Calculated properties

aqueous-phase [Ce(C9H6NO)(H2O)6]2+ (square antiprismatic, doublet, ligand bound by 1 phenolic O and 1 ring N; ligand, in any protonation state: 8-hydroxyquinolinate) was studied in ωB97M-V/SMD//B3LYP-D4 with no outer waters, where its Ce charge in Knizia's intrinsic atomic orbital scheme equals 1.47 e, its intrinsic atomic orbital charge on the 8-hydroxyquinolinate ligand equals -0.43 e, its mean net charge per inner-sphere water molecule in the intrinsic atomic orbital basis equals 0.16 e, its IAO charge on the most positive H equals 0.429 e and its Ce spin population equals 1.01.